First-principles data

Mg$_{4}$Al$_{3}$GaS$_{10}$ [Cm] | rev-vdW-DF2 | effective mass of electrons 0.32 m0
TaCr$_{2}$ [Fd-3m] | AM05 | DOS near E$_{F}$ (about ±0.4 eV) 1.072 states/eV per atom
ScTe [P6$_{3}$/mmc], Mn on the Sc site, 1 out of 16 | HSE06 | DOS near E$_{F}$ (about ±0.4 eV) 0.457 states/eV per atom | spin polarization near the Fermi level 0.13 % | net spin magnetization integrated over the cell 4.796 μB | max. atomic spin moment m$_{s}$ 4.509 μB
Hf$_{2}$NiAg$_{3}$ [P4mm] | GGA-PBEsol | a-axis lattice constant 3.412 Å | lattice parameter c 8.701 Å | theoretical density 12.12 g/cc | mean distance to the closest neighbouring atom 2.748 Å | shortest interatomic distance d$_{min}$ 2.666 Å